compound & system & functional & result \\
\hline
the reactant complex of the gas-phase reaction WCl5 + SiH(OSiH3)3 → W(Si(OSiH3)3)Cl4 + HCl & doublet; second reactant: a molecular model of a hydride; surface modeled: silica & ωB97X-D3(BJ) & W-Cl distance (bond that the reaction breaks) 2.33 Å; W-Cl Mayer bond order (bond that the reaction breaks) 1.00; H-Si distance (bond that the reaction breaks) 1.46 Å; H-Si Mayer bond order (bond that the reaction breaks) 0.99; W-Si distance (bond that the reaction forms) 3.42 Å; W-Si Mayer bond order (bond that the reaction forms) 0.00 \\
the transition state of the gas-phase ligand exchange WOCl4 + Zn(C2H5)2 → WO(C2H5)Cl3 + Zn(C2H5)Cl & singlet path & ωB97X-V & W-Cl distance (breaking bond) 2.45 Å; W-Cl Mayer bond order (breaking bond) 0.72; Zn-C distance (breaking bond) 2.16 Å; Zn-C Mayer bond order (breaking bond) 0.45; W-C distance (forming bond) 2.49 Å; W-C Mayer bond order (forming bond) 0.54 \\
the gas-phase reaction WCl5 + Si(OH)2(OSiH3)2 → W(OSi(OH)(OSiH3)2)Cl4 + HCl & second reactant: a molecular model of a geminal silanol; surface modeled: silica & ωB97X-D3(BJ) & W-Cl distance (reacting bond in the first reactant) 2.30 Å; W-Cl Mayer bond order (reacting bond in the first reactant) 1.10; Hirshfeld charge on the W in the first reactant 0.51 e; H-O distance (reacting bond in the second reactant) 0.96 Å; H-O Mayer bond order (reacting bond in the second reactant) 0.93 \\
post-reactive complex for WO2Cl2 + Si2H6 → WH(O)2Cl + SiH3SiH2Cl (ligand exchange, gas phase) & singlet state & ωB97X-D3(BJ) & W-Cl distance (bond that the reaction breaks) 2.88 Å; W-Cl Mayer bond order (bond that the reaction breaks) 0.23; Si-H distance (bond that the reaction breaks) 3.94 Å; Si-H Mayer bond order (bond that the reaction breaks) 0.00; W-H distance (bond that the reaction forms) 1.71 Å; W-H Mayer bond order (bond that the reaction forms) 0.97 \\